Computed values

According to r2SCAN, NbPt9Zn2 in P4/mmm has an interband part of Im ε(ω) at a photon energy of 3 eV of 19 and an interband part of Im ε(ω) at a photon energy of 5 eV of 6.5.

At the r2SCAN+U+rVV10 level, TlCrBr3 in Pm-3m shows an interband part of Im ε(ω) at a photon energy of 3 eV of 0.24 and an interband part of Im ε(ω) at a photon energy of 5 eV of 6.1.

At the r2SCAN level, Hf3Ir2Ga3 in P-62m shows an interband part of Im ε(ω) at a photon energy of 0.5 eV of 59, an interband part of Im ε(ω) at a photon energy of 0.75 eV of 58, an interband part of Im ε(ω) at a photon energy of 1 eV of 58, an interband part of Im ε(ω) at a photon energy of 1.25 eV of 49, an interband part of Im ε(ω) at a photon energy of 1.5 eV of 36 and an interband part of Im ε(ω) at a photon energy of 2 eV of 22.

According to r2SCAN, HfMnSi in P-62m has an interband part of Im ε(ω) at a photon energy of 3 eV of 13 and an interband part of Im ε(ω) at a photon energy of 5 eV of 8.6.

According to r2SCAN, ordered Mg2.5Zn0.5Al in Cmcm has an interband part of Im ε(ω) at a photon energy of 3 eV of 4.1 and an interband part of Im ε(ω) at a photon energy of 5 eV of 0.98.

According to r2SCAN, Ta2Ge in Pnma has an interband part of Im ε(ω) at a photon energy of 0.5 eV of 64, an interband part of Im ε(ω) at a photon energy of 0.75 eV of 46, an interband part of Im ε(ω) at a photon energy of 1 eV of 39, an interband part of Im ε(ω) at a photon energy of 1.25 eV of 33, an interband part of Im ε(ω) at a photon energy of 1.5 eV of 28 and an interband part of Im ε(ω) at a photon energy of 2 eV of 24.

According to r2SCAN, ScPdGa in Pnma has an interband part of Im ε(ω) at a photon energy of 0.5 eV of 75, an interband part of Im ε(ω) at a photon energy of 0.75 eV of 36, an interband part of Im ε(ω) at a photon energy of 1 eV of 18, an interband part of Im ε(ω) at a photon energy of 1.25 eV of 17, an interband part of Im ε(ω) at a photon energy of 1.5 eV of 16 and an interband part of Im ε(ω) at a photon energy of 2 eV of 13.

According to r2SCAN, MgNi2Si2 in I4/mmm has an interband part of Im ε(ω) at a photon energy of 0.5 eV of 44, an interband part of Im ε(ω) at a photon energy of 0.75 eV of 44, an interband part of Im ε(ω) at a photon energy of 1 eV of 38, an interband part of Im ε(ω) at a photon energy of 1.25 eV of 40, an interband part of Im ε(ω) at a photon energy of 1.5 eV of 28 and an interband part of Im ε(ω) at a photon energy of 2 eV of 13.

According to r2SCAN, La3YAu4 in P4/mmm has an interband part of Im ε(ω) at a photon energy of 3 eV of 4.2 and an interband part of Im ε(ω) at a photon energy of 5 eV of 9.2.

At the r2SCAN level, Ca3Ir2Zn3 in Cmcm shows an interband part of Im ε(ω) at a photon energy of 3 eV of 9.5 and an interband part of Im ε(ω) at a photon energy of 5 eV of 4.6.

At the r2SCAN level, Y5RhAg4 in P4/mmm shows an interband part of Im ε(ω) at a photon energy of 3 eV of 6.5 and an interband part of Im ε(ω) at a photon energy of 5 eV of 7.2.

At the r2SCAN level, Y3Pd4In4 in Immm shows an interband part of Im ε(ω) at a photon energy of 3 eV of 10 and an interband part of Im ε(ω) at a photon energy of 5 eV of 5.5.

According to r2SCAN, SrCa2Au2 in P4/mbm has an interband part of Im ε(ω) at a photon energy of 3 eV of 3.7 and an interband part of Im ε(ω) at a photon energy of 5 eV of 4.0.

At the r2SCAN level, TbCr2Si2 in I4/mmm shows an interband part of Im ε(ω) at a photon energy of 0.5 eV of 8.5, an interband part of Im ε(ω) at a photon energy of 0.75 eV of 27, an interband part of Im ε(ω) at a photon energy of 1 eV of 23, an interband part of Im ε(ω) at a photon energy of 1.25 eV of 19, an interband part of Im ε(ω) at a photon energy of 1.5 eV of 12 and an interband part of Im ε(ω) at a photon energy of 2 eV of 29.

At the r2SCAN level, LaY3Au2 in Pmc21 shows an interband part of Im ε(ω) at a photon energy of 3 eV of 9.2 and an interband part of Im ε(ω) at a photon energy of 5 eV of 5.7.

According to r2SCAN, WMnPt2 in P4/mmm has an interband part of Im ε(ω) at a photon energy of 3 eV of 21 and an interband part of Im ε(ω) at a photon energy of 5 eV of 9.4.

According to r2SCAN, YbPdIn2 in Cmcm has an interband part of Im ε(ω) at a photon energy of 0.5 eV of 112, an interband part of Im ε(ω) at a photon energy of 0.75 eV of 42, an interband part of Im ε(ω) at a photon energy of 1 eV of 28, an interband part of Im ε(ω) at a photon energy of 1.25 eV of 26, an interband part of Im ε(ω) at a photon energy of 1.5 eV of 23 and an interband part of Im ε(ω) at a photon energy of 2 eV of 15.

At the r2SCAN level, La3Ir3Sb4 in I-43d shows an interband part of Im ε(ω) at a photon energy of 0.5 eV of 65, an interband part of Im ε(ω) at a photon energy of 0.75 eV of 46, an interband part of Im ε(ω) at a photon energy of 1 eV of 19, an interband part of Im ε(ω) at a photon energy of 1.25 eV of 19, an interband part of Im ε(ω) at a photon energy of 1.5 eV of 17 and an interband part of Im ε(ω) at a photon energy of 2 eV of 8.6.

According to r2SCAN, ZnZr4N2S in P-6m2 has an interband part of Im ε(ω) at a photon energy of 0.5 eV of 61, an interband part of Im ε(ω) at a photon energy of 0.75 eV of 48, an interband part of Im ε(ω) at a photon energy of 1 eV of 50, an interband part of Im ε(ω) at a photon energy of 1.25 eV of 33, an interband part of Im ε(ω) at a photon energy of 1.5 eV of 31 and an interband part of Im ε(ω) at a photon energy of 2 eV of 17.

According to r2SCAN, YMg4Pt2 in P42/mnm has an interband part of Im ε(ω) at a photon energy of 0.5 eV of 82, an interband part of Im ε(ω) at a photon energy of 0.75 eV of 49, an interband part of Im ε(ω) at a photon energy of 1 eV of 30, an interband part of Im ε(ω) at a photon energy of 1.25 eV of 25, an interband part of Im ε(ω) at a photon energy of 1.5 eV of 23 and an interband part of Im ε(ω) at a photon energy of 2 eV of 17.

At the r2SCAN+rVV10 level, Sr3La3ScTe8 in R-3m shows an interband part of Im ε(ω) at a photon energy of 3 eV of 4.8 and an interband part of Im ε(ω) at a photon energy of 5 eV of 6.8.

At the r2SCAN level, A15 Mo3Os shows an interband part of Im ε(ω) at a photon energy of 3 eV of 22 and an interband part of Im ε(ω) at a photon energy of 5 eV of 18.

According to r2SCAN, ZrTiFe2 in P4/mmm has an interband part of Im ε(ω) at a photon energy of 3 eV of 18 and an interband part of Im ε(ω) at a photon energy of 5 eV of 9.1.

According to r2SCAN, Sc3CS2 in Immm has an interband part of Im ε(ω) at a photon energy of 0.5 eV of 8.5, an interband part of Im ε(ω) at a photon energy of 0.75 eV of 1.1, an interband part of Im ε(ω) at a photon energy of 1 eV of 0.23, an interband part of Im ε(ω) at a photon energy of 1.25 eV of 0.15, an interband part of Im ε(ω) at a photon energy of 1.5 eV of 0.26 and an interband part of Im ε(ω) at a photon energy of 2 eV of 3.8.